[r²SCAN] Ge-I, substitutional selenium impurity, neutral (remark: rough, as its electronic state depends on the k-points): distance of the selenium atom from its nominal lattice position = 0.02 Å
[r²SCAN] wurtzite GaN, selenium atom occupying a nitrogen lattice site, charge +1: distance of the selenium atom from its nominal lattice position = 0.04 Å